Calculated properties

Task: estimate the PBEsol result for Sr3PtIn3Sn2 [P-62m, no. 189] (+1% uniaxial strain along [0001]).
Answer: DOS within ~0.2 eV of EF 0.378 states/eV per atom, strain energy per atom 0.626 meV/atom and stress along the uniaxial loading direction (positive for tension) 0.745 GPa

Q: What does HSE06 give for Ca2Ag2ZnNi7 [Pm, no. 6]?
A: The formation energy from the elements is 0.00 eV per atom.

Task: estimate the HSEsol+SOC result for Cr4Ga [I4/m].
Answer: theoretical energy band gap 0.00 eV

Q: What does WC give for LiZrPt2 [P4/mmm, no. 123] (on the lattice of LiNbPt2)?
A: The theoretical energy band gap is 0.00 eV.